Compound; Symmetry; System; Functional; Result
hexagonal Lu8Te; P-62m; cell and coordinates from the r²SCAN meta-GGA; r²SCAN with spin–orbit coupling; "areal ballistic conductance for transport normal to the (0001) plane 0.531 ×10¹⁵ S/m²; areal ballistic conductance for transport normal to the (10-10) plane 0.193 ×10¹⁵ S/m²; areal ballistic conductance for transport normal to the (11-20) plane 0.193 ×10¹⁵ S/m²; areal ballistic conductance for transport normal to the (10-11) plane 0.490 ×10¹⁵ S/m²"
gaseous BHBr2; -; name: dibromoborane; ωB97M-V//ωB97X-D3(BJ); "B 2p character of the excess-electron orbital in the relaxed anion 55 %; Br 4p character of the excess-electron orbital in the relaxed anion 21 %; B 2s character of the excess-electron orbital in the relaxed anion 12 %; residual weight of the relaxed anion's extra-electron orbital after projecting out the occupied free-atom shells 11 %; r.m.s. radius of the attached electron's orbital in the geometry-optimised anion 1.9 Å"